When HfO₂:Al (monoclinic P21/c, 6.25 cat.% Al, compensating V_O at 1.56% of O sites, dopants sequentially filling adjacent cation planes ⊥ polar-phase c axis) (no applied stress or strain, modeled with a Hf₃₀Al₂O₆₃ cell) is calculated with HSE06 on r2SCAN+rVV10 geometries (remark: not checked against measurements), the energy referenced to the polar Pca21 structure is -60.9 meV per formula unit.
When P42/nmc-phase HfO₂ whose cation sites are 18.8% Er and whose O sites are 4.69% vacant, the vacancies compensating the dopant (relaxed lattice parameters and positions (zero stress), one Hf₂₆Er₆O₆₁ SQS, no configurational averaging) is calculated with r2SCAN meta-GGA (remark: the same calculation in r2SCAN+rVV10 missed its lab check; the polar phase is strongly distorted; the tetragonal cell is distorted, and is tetragonal only on average; nearer to cubic than to tetragonal), the energy referenced to the polar Pca21 structure is -44.8 meV per formula unit.
When monoclinic (P21/c) ZrO2 with Ce on 12.5% of the cation sites, with the dopants filling adjacent cation planes in turn, normal to the polar phase's b axis (stress-free, Zr28Ce4O64 cell) is calculated with GGA-PBEsol (remark: not checked against measurements), the energy referenced to the polar Pca21 structure is -24.6 meV per formula unit.
When the antipolar Pbca phase of ZrO₂ with 12.5% of the cations replaced by Al, another 6.25% by Ti and 3.12% of the O atoms removed for charge compensation (relaxed lattice parameters and positions (zero stress), one Zr₂₆Al₄Ti₂O₆₂ SQS, no configurational averaging) is calculated with HSE06 on r2SCAN+rVV10 geometries (remark: not checked against measurements), the energy referenced to the polar Pca21 structure is 29.6 meV per formula unit.